formula	space group	experimental value	method	result
ordered Cd0.2Zn0.8Te	I-4	-	DD-RSH-CAM with spin-orbit coupling	calculated energy gap 2.29 eV
zinc silicate-III	Pnma	Zn2SiO4 (willemite, R-3): band gap 5.4 eV	G₀W₀@r²SCAN	calculated Eg (G0W0) 5.84 eV